First-principles data

## C10H7F2N3O (No. 2)
r²SCAN+D3(BJ) results
remark: doubtful
hole effective mass mh* harmonically averaged over directions: 2.285 mₑ

## ZnCaSeTe (No. 160)
HSE06 results
remark: doubtful
hole effective mass mh* harmonically averaged over directions: 0.913 mₑ

## AgRb2Br7 (No. 139)
PBEsol results
remark: doubtful
hole effective mass mh* harmonically averaged over directions: 0.241 mₑ

## Ag2PbGeO4 (No. 23), under 12 GPa pressure
vdW-DF-C09 results
hole effective mass mh* harmonically averaged over directions: 0.784 mₑ

## GaSbO4 (Pnc2)
LDA results
remark: doubtful
hole effective mass mh* harmonically averaged over directions: 2.549 mₑ

## Sr2GeO4 (No. 14)
r2SCAN results
remark: doubtful
hole effective mass mh* harmonically averaged over directions: 5.471 mₑ

## HfIn2MgO6 (No. 148)
r2SCAN results
hole effective mass mh* harmonically averaged over directions: 1.649 mₑ

## C2I4O2Pt2 (No. 15), -1.6% equibiaxial strain in (010)
rev-vdW-DF2 results
hole effective mass mh* harmonically averaged over directions: 1.958 mₑ

## FeLa2LiO6 (No. 148), +0.75% uniaxial deformation along [0001]
LDA+U results
remark: not the ground state; doubtful
hole effective mass mh* harmonically averaged over directions: 1.506 mₑ

## C4H12CuN2O4 (No. 14), under 0.5 GPa pressure
r²SCAN+D3(BJ) results
remark: doubtful: two programs disagree under rVV10
hole effective mass mh* harmonically averaged over directions: 4.884 mₑ

## Sc2In2AlN5 (R3m)
TASK results
hole effective mass mh* harmonically averaged over directions: 0.574 mₑ

## C18H8N4O2 (C2/m), at 4 GPa
vdW-DF3-opt2 results
hole effective mass mh* harmonically averaged over directions: 1.571 mₑ

## body-centered cubic Ar
HSEsol results
remark: doubtful
hole effective mass mh* harmonically averaged over directions: 3.660 mₑ

## Sr2Cu2MgO2Se2 (I4/mmm), at 16 GPa
r2SCAN results
hole effective mass mh* harmonically averaged over directions: 0.574 mₑ

## Si3CS8 (C2)
PBEsol results
hole effective mass mh* harmonically averaged over directions: 1.206 mₑ
arithmetic mean of the Voigt and Reuss shear moduli: 11.22 GPa
polycrystalline Young's modulus (Hill): 29.22 GPa
Poisson's ratio (Voigt–Reuss–Hill average): 0.302
aggregate compressional wave velocity VP: 4.403 km s⁻¹

## AlCoLa2O6 (No. 148)
TASK results
hole effective mass mh* harmonically averaged over directions: 3.446 mₑ